{"formula": "Si-doped Σ19 (116)[1-10] symmetric tilt grain boundary in bcc W", "case": "1 solute atom per 0.62 nm²", "xc": "RPBE", "remark": "the same calculation in r2SCAN missed its lab check", "min E_seg vs. substitutional solute in bulk W (E_seg < 0: segregation favored) [eV]": -2.05}